Compound  Symmetry  System  Functional  Remark  Work function Φ [eV]
Hf₂TiNi (110) surface  #123  11.0 Å film  HSE  -  3.8
Nb₂IrCo₃ (10-10) surface  #194  12.3 Å film  r²SCAN+rVV10  -  4.3
NbCuAl  I4mm  (100) surface, 4.3 Å film  r²SCAN  -  4.0
PtNi₄Cu₄ (110) surface  #139  10.7 Å film  GGA-PBEsol  -  5.0
ZrTi₂SnSe₈  -  atomically thin sheet  GGA-PBEsol  -  5.5
Sc₄Zr (110) surface  #87  10.1 Å film  r²SCAN+SOC  -  3.0
ScAu5  -  (010) film, about 8 Å thick, with Cu for the outermost Au  GGA-PBEsol  -  3.7
Ir₈Pt (100) surface  #139  8.1 Å film  r²SCAN  -  4.9
Ni3Sn-type UPt₃ (0001) surface  -  9.9 Å film  PBEsol+SOC  doubtful  4.5
Hf₄SnC₂Se (11-20) surface  #187  8.4 Å film  optPBE-vdW  -  3.9
WSnS₂Te₂  #8  atomically thin sheet, 1 layer  HSE  doubtful  5.3
Y₂RhNiAl (100) surface  #44  6.2 Å film  r²SCAN  -  3.4
SrNi₃Ge₂ (10-10) surface  #194  3.5 Å film  GGA-PBEsol  -  4.3
LiSbS  P21/m  (010) surface, 10.9 Å film  r²SCAN+D4  -  4.3
full-Heusler ScPd₂Sn (110) surface  -  6.9 Å film  r²SCAN+SOC  -  4.0
BaIrP (001) surface  #64  15.4 Å film  r²SCAN  -  3.9
NiCu3  Pmmn  (001) surface, 12.9 Å film  HSE  -  4.6
YZn₃  -  thin film exposing the (001) face, about 10 Å thick, with Hg for the outermost Zn  optB88-vdW  -  3.9
Ti₅Ru₄Zn (101) surface  #123  9.0 Å film  DFT-LDA  -  3.4
PdAu3Sn6  P21/c  (001) surface, 4.8 Å film  GGA-PBEsol  -  4.4
Sc₄PtCu₂Al (11-20) surface  #166  11.5 Å film  HSE  -  3.7
BaRhIn₂  -  thin film exposing the (001) face, about 8 Å thick, with Mg for the outermost In  SCAN+rVV10  -  3.4
Ag9Cu  Pmmm  (110) surface, 4.6 Å film  HSE  -  4.5
Hf₂ZrCN₂ (001) surface  #71  9.7 Å film  GGA-PBEsol  -  3.0